solid Mo(C4H7)(C5H5)(CO)2 (C4H7 has SMILES C=C([CH2-])C), molecular crystal, space group P21/c, 4 formula units per primitive cell, hypothetical packing copied from the Cr analogue; rev-vdW-DF2 (remark: this method missed its lab check on differences between like compounds; probably too high, as the crystal has no thermal expansion or disorder); subl. entropy (298 K, 1 bar) 208 J/(mol K)
interstitial O near the interface of SiO2 on Si3N4, 1.4 Å into the amorphous Si3N4 from interface 2, bonded to 2 Si at charge +2, bonded to 2 Si at charge -2, Fermi level at the VBM of amorphous Si3N4, against O2 molecules; HSE06 (remark: one site in one model; not checked against measurements); E_form(q = 0) -0.13 eV
cubic Y2O3 (Ia-3), Cu on Y's site, on the Y site with 6 O neighbours at a mean 2.28 Å, net spin 2 μB at charge 0 and 1 μB at charge -1, in a metastable form at charge 0; HISS (remark: the host also self-traps holes; such barriers missed their lab check, and real ones can be far lower); Marcus barrier for valence-band hole capture by the -1 charge state 0.03 eV
N-for-O substitution in amorphous In-Ga oxide with 1 In to every 5 Ga, at an O site originally bonded to Ga at 1.84 Å, Ga at 1.85 Å, Ga at 2.14 Å, Fermi level at the conduction band minimum, against ½N2 and ½O2; r²SCAN (remark: a learned potential made the glass; not checked against measurements, and a related check on crystals missed; a single hole may be bound too weakly; one site in one model); E_form, charge state 0 4.28 eV